r²SCAN molecular dynamics run on bare TiN(100), one impact of a neutral 5 eV O atom, incident along the normal, on a line that passes 1.08 Å from N at the top and 1.12 Å from Ti 0.2 Å below the top, slab at 0 K (remark: not checked against measurements; one trajectory, not a mean) finished: relaxed final depth of the retained O beneath the highest host atom (above = negative) = -2.1 Å, number of ruptured slab bonds left unhealed between the remaining atoms after relaxation = 0.00